DFT results

aluminum antimonide (AlSb) (space group F4̄3m), in tension along [111], other stresses relaxed; r2SCAN (remark: this method missed its lab check); theoretical tensile strength, taken at the first true-stress peak: 11.1 GPa; ratio of theoretical strength to Young's modulus (σth/E): 0.111